DFT results

HfZrMo2N4 [C2]
functional: PET-OMat-S (machine-learned potential)
formation enthalpy: -1.0 eV per atom

ordered AgCd0.5Mg0.5 [P4/mmm]
functional: SevenNet-l3i5 (machine-learned potential)
remark: doubtful: it relaxed to a cell whose proportions differ from the given one's by over 8%
formation enthalpy: -0.2 eV per atom

CSi7 [R3]
functional: PET-OMat-S (machine-learned potential)
formation enthalpy: 0.3 eV per atom

VHfN2 [R-3m]
functional: DFT-PBEsol
formation enthalpy: -1.6 eV per atom

LiGeVO4 [Cmcm]
functional: PBE+U
formation enthalpy: -2.4 eV per atom

TaLaN2O [Fmmm]
functional: MACE-MPA-0 (machine-learned potential)
formation enthalpy: -2.0 eV per atom

ordered Mg0.5Cd0.25Zn0.25O [C2/m]
functional: PBE+D3(BJ)
remark: doubtful: it includes the strain energy of another functional's geometry
formation enthalpy: -1.9 eV per atom

K2FCl [P4/mmm]
functional: PET-MAD-S 1.6 (machine-learned potential)
formation enthalpy: -2.5 eV per atom

ordered Zr0.5Ti0.5O [P-6]
functional: DFT-PBEsol
formation enthalpy: -2.9 eV per atom

wurtzite ZnS [P63mc]
functional: TPSS
formation enthalpy: -0.8 eV per atom
expt.: ZnS (β, F-43m): formation enthalpy = -203 kJ/mol

HfWCN [P3m1]
functional: DFT-PBE
formation enthalpy: -0.6 eV per atom

SnHfSr2O6 [P4/m]
functional: DFT-PBEsol
formation enthalpy: -2.9 eV per atom

ZnY2Se4 spinel
functional: MACE-MPA-0 (machine-learned potential)
formation enthalpy: -1.5 eV per atom

Al2In3NP4 [R3m]
functional: DFT-r2SCAN
remark: doubtful: it includes the strain energy of another functional's geometry
formation enthalpy: -0.4 eV per atom

AgInO [Cmme]
functional: SevenNet-l3i5 (machine-learned potential)
remark: doubtful: it relaxed to a cell whose proportions differ from the given one's by over 8%
formation enthalpy: -0.3 eV per atom

ordered In0.25Ga0.5Al0.25P [Cm]
functional: DFT-PBEsol
formation enthalpy: -0.4 eV per atom

FePtGa2 [P4/mmm]
functional: SevenNet-l3i5 (machine-learned potential)
formation enthalpy: -0.3 eV per atom

HgCdSSe [P3m1]
functional: MACE-MPA-0 (machine-learned potential)
formation enthalpy: -0.4 eV per atom

MgPbSe2 [Cm]
functional: DFT (LDA)
formation enthalpy: -0.7 eV per atom

indium monotelluride [F-43m]
functional: revPBE
remark: doubtful: it includes the strain energy of another functional's geometry
formation enthalpy: -0.2 eV per atom
expt.: InTe (I4/mcm): formation enthalpy = -17.2 kcal/mol (298 K)

Sn4Ni3Co [R3]
functional: AM05
remark: doubtful: it includes the strain energy of another functional's geometry
formation enthalpy: -0.1 eV per atom

AlCoIrTa [P4mm]
functional: DFT-PBEsol
formation enthalpy: -0.6 eV per atom

AlCdNi6C2 [P4/mmm]
functional: revTPSS
remark: doubtful: it includes the strain energy of another functional's geometry
formation enthalpy: -0.1 eV per atom

TaWS4 [P-6m2]
functional: DFT (LDA)
formation enthalpy: -1.1 eV per atom